Q: What does r²SCAN give for ScVO$_3$ (#148)?
A: The density is 4.40 g cm⁻³, the decomposition energy (negative if stable) is 57 meV atom⁻¹ and the cohesive energy of the solid is 6.63 eV atom⁻¹.

Q: What does r2SCAN+U give for cobalt(II) metasilicate (CoSiO$_3$) (#148)?
A: The density is 4.99 g cm⁻³ and the decomposition energy (negative if stable) is 91 meV atom⁻¹.
Measurements on CoSiO3 (orthopyroxene, Pbca) find a density of 4.222 g/cm³.

Task: estimate the r2SCAN+rVV10 result for K2TiS3 (C2/c).
Answer: density 2.37 g cm⁻³, decomposition energy (negative if stable) -36 meV atom⁻¹ and cohesive energy of the solid 4.27 eV atom⁻¹

Task: estimate the r2SCAN+rVV10 result for Cs3Pd6In2Sn4 (P-3m1).
Answer: density 5.73 g cm⁻³, decomposition energy (negative if stable) 129 meV atom⁻¹, cohesive energy of the solid 3.60 eV atom⁻¹ and density of states at the Fermi level 0.51 per eV per atom

Task: estimate the r²SCAN result for ScNi$_3$ (#26).
Answer: density 7.18 g cm⁻³, decomposition energy (negative if stable) 35 meV atom⁻¹, cohesive energy of the solid 4.86 eV atom⁻¹ and density of states at the Fermi level 0.85 per eV per atom

Q: What does r2SCAN+rVV10 give for Mg$_4$TeSe$_3$ (#215)?
A: The density is 3.45 g cm⁻³, the decomposition energy (negative if stable) is 35 meV atom⁻¹ and the cohesive energy of the solid is 3.56 eV atom⁻¹.

Task: estimate the r²SCAN result for Mg$_3$WN$_4$ (#217).
Answer: density 6.41 g cm⁻³, decomposition energy (negative if stable) 78 meV atom⁻¹ and cohesive energy of the solid 5.03 eV atom⁻¹

Task: estimate the r²SCAN result for V$_4$WC$_4$ (#14).
Answer: density 7.98 g cm⁻³, cohesive energy of the solid 6.87 eV atom⁻¹ and density of states at the Fermi level 0.497 per eV per atom

Q: What does GGA-PBEsol give for RbCuSe (#62)?
A: The density is 4.67 g cm⁻³ and the decomposition energy (negative if stable) is 9 meV atom⁻¹.

Task: estimate the r2SCAN+rVV10 result for Be$_2$Si$_2$BAs$_5$ (#122).
Answer: density 4.31 g cm⁻³, decomposition energy (negative if stable) 59 meV atom⁻¹ and cohesive energy of the solid 4.10 eV atom⁻¹

Task: estimate the r2SCAN+U result for monoclinic As2 Mn1 O6 Si1 (No. 14).
Answer: density 3.49 g cm⁻³ and decomposition energy (negative if stable) 46 meV atom⁻¹

Q: What does r2SCAN+rVV10 give for Ba$_4$Ir (#141)?
A: The density is 5.26 g cm⁻³, the decomposition energy (negative if stable) is 25 meV atom⁻¹, the cohesive energy of the solid is 3.43 eV atom⁻¹ and the density of states at the Fermi level is 0.88 per eV per atom.

Q: What does GGA-PBEsol give for Sr2ThIr8PbGe6Si2 (P4/mmm)?
A: The density is 12.16 g cm⁻³, the decomposition energy (negative if stable) is 66 meV atom⁻¹ and the density of states at the Fermi level is 0.36 per eV per atom.

Q: What does r2SCAN+rVV10 give for Li4TiO4 (Cmcm)?
A: The density is 2.64 g cm⁻³, the decomposition energy (negative if stable) is 4 meV atom⁻¹ and the cohesive energy of the solid is 5.14 eV atom⁻¹.

Q: What does r²SCAN give for Ca$_2$PbY$_2$O$_4$(BO$_3$)$_2$ (#14)?
A: The density is 5.17 g cm⁻³, the decomposition energy (negative if stable) is 13 meV atom⁻¹ and the cohesive energy of the solid is 6.25 eV atom⁻¹.

Task: estimate the r²SCAN result for CoNi$_2$Pt$_7$ (#10).
Answer: density 18.01 g cm⁻³, decomposition energy (negative if stable) 35 meV atom⁻¹, cohesive energy of the solid 5.47 eV atom⁻¹ and density of states at the Fermi level 0.83 per eV per atom